Computed values

Q: What does DFT (PBEsol) give for Al3NPSb (space group P3m1) (-1.5% uniaxial strain along [11-20])?
A: The mean atomic volume is 18.8 Å^3/atom.

Task: estimate the DFT (PBEsol) result for an ultrathin sheet of GeInSbTe4.
Answer: electron effective mass 0.24 mₑ

Task: estimate the CHGNet 0.3.0 (machine-learned potential) result for Fe2Co3Pt3 (space group P-4m2) (-0.8% biaxial strain in the (001) plane).
Answer: mean atomic volume 13.0 Å^3/atom

Experiment gives unstrained AlCu (C2/m) a band gap of 0 eV (metallic, no gap).
Task: estimate the r²SCAN+D3(BJ) result for AlCu (space group R-3m) (+2.4% biaxial strain in the (10-10) plane).
Answer: calculated band-gap energy 0.00 eV